Task: estimate the scalar-relativistic r2SCAN result for the bromine–osmium neutral-atom pair in isolation (in the lowest electronic state located).
Answer: energy of the HOMO with the atoms 1.4 Å apart -4.28 eV, energy of the HOMO with the atoms 1.5 Å apart -4.92 eV, energy of the HOMO with the atoms 1.6 Å apart -5.05 eV, energy of the HOMO with the atoms 1.8 Å apart -4.96 eV, energy of the HOMO with the atoms 2 Å apart -4.87 eV and energy of the HOMO with the atoms 2.2 Å apart -4.93 eV

Q: What does scalar-relativistic r2SCAN give for the silicon–calcium neutral-atom pair in isolation (in the lowest electronic state located)?
A: The energy of the HOMO with the atoms 1 Å apart is -3.30 eV, the energy of the HOMO with the atoms 1.1 Å apart is -3.42 eV, the energy of the HOMO with the atoms 1.2 Å apart is -3.53 eV, the energy of the HOMO with the atoms 1.3 Å apart is -3.59 eV, the energy of the HOMO with the atoms 1.4 Å apart is -3.58 eV and the energy of the HOMO with the atoms 1.5 Å apart is -3.53 eV.

Task: estimate the scalar-relativistic r2SCAN result for the scandium–krypton neutral-atom pair in isolation (in the lowest electronic state located).
Answer: energy of the HOMO with the atoms 2 Å apart -2.85 eV, energy of the HOMO with the atoms 2.2 Å apart -3.05 eV, energy of the HOMO with the atoms 2.4 Å apart -3.19 eV, energy of the HOMO with the atoms 2.6 Å apart -3.15 eV, energy of the HOMO with the atoms 2.8 Å apart -3.27 eV and energy of the HOMO with the atoms 3 Å apart -3.37 eV